Calculated properties

compound, symmetry, theory, result
La6N3S4Cl, Pnma, r2SCAN shifted to the HSE06 gap, long-wavelength index of refraction 2.44; high-frequency dielectric constant 5.96; refractive index at a wavelength of 589 nm 2.63; long-wavelength birefringence 0.061; optical birefringence at 589 nm 0.054; photon energy hν at the 1 per micron onset of direct absorption 2.41 eV
KSn2Cl5, I4/mcm, r2SCAN+rVV10, potassium 3p occupation number per atom 6.0; DOS-weighted average of E − E_VBM over occupied K 3p states -12.20 eV; tin 5s occupation number per atom 1.9; DOS-weighted average of E − E_VBM over occupied Sn 5s states -4.31 eV; tin 5p occupation number per atom 1.4; chlorine 3p occupation number per atom 5.5